- LaMg2Ga2 (I4/mmm): r2SCAN absorption cross section per unit volume of a small sphere in water from 400 to 700 nm 17 μm²/μm³, absorption cross section per unit volume of a small sphere in water from 700 to 1350 nm 5.0 μm²/μm³
- GaLa4SeS2 (P2/m): r2SCAN+rVV10 absorption cross section per unit volume of a small sphere in water from 400 to 700 nm 28 μm²/μm³, absorption cross section per unit volume of a small sphere in water from 700 to 1350 nm 10 μm²/μm³
- W2Sc (Fd-3m): r2SCAN absorption cross section per unit volume of a small sphere in water from 400 to 700 nm 12 μm²/μm³, absorption cross section per unit volume of a small sphere in water from 700 to 1350 nm 5.2 μm²/μm³
- AuNbZr (P4/nmm): r2SCAN absorption cross section per unit volume of a small sphere in water from 400 to 700 nm 11 μm²/μm³, absorption cross section per unit volume of a small sphere in water from 700 to 1350 nm 5.4 μm²/μm³
- Rh6MgGe3P (P-6m2): r2SCAN absorption cross section per unit volume of a small sphere in water from 400 to 700 nm 14 μm²/μm³, absorption cross section per unit volume of a small sphere in water from 700 to 1350 nm 5.1 μm²/μm³
- ScRhIrSn (I-4m2): r2SCAN absorption cross section per unit volume of a small sphere in water from 400 to 700 nm 15 μm²/μm³, absorption cross section per unit volume of a small sphere in water from 700 to 1350 nm 3.6 μm²/μm³
- NiCu3 (Pnma): r2SCAN absorption cross section per unit volume of a small sphere in water from 400 to 700 nm 18 μm²/μm³, absorption cross section per unit volume of a small sphere in water from 700 to 1350 nm 4.0 μm²/μm³
- CaMgPdGa2 (Imm2): r2SCAN absorption cross section per unit volume of a small sphere in water from 400 to 700 nm 22 μm²/μm³, absorption cross section per unit volume of a small sphere in water from 700 to 1350 nm 5.1 μm²/μm³